Computed values

At the r²SCAN level, monoclinic V9W2 in C2/m, monoclinic shows an avg. distance from W to its 8 NNs of 2.627 Å. At the r²SCAN level, monoclinic Ta2W5 in C2/m, monoclinic shows an avg. distance from W to its 8 NNs of 2.765 Å. According to r²SCAN, monoclinic TaNb2Mo4W4 in C2/m, monoclinic has an avg. distance from W to its 8 NNs of 2.764 Å and an avg. distance from Mo to its 8 NNs of 2.756 Å. According to r²SCAN, monoclinic Ta2Re4W in C2/m, monoclinic has an avg. distance from W to its 8 NNs of 2.723 Å and an avg. distance from Re to its 8 NNs of 2.738 Å. According to r²SCAN, orthorhombic VW2Fe4Ga in Pmmm, orthorhombic (remark: doubtful) has an avg. distance from W to its 8 NNs of 2.582 Å.